m-hafnium oxide, substitutional N on the O site, charge state -1, 4-fold coordinated O site, C1 symmetry
functional: HSE06 at r2SCAN's lattice
mean separation of the defect's nitrogen atom from 4 neighbouring hafnium atoms: 2.134 Å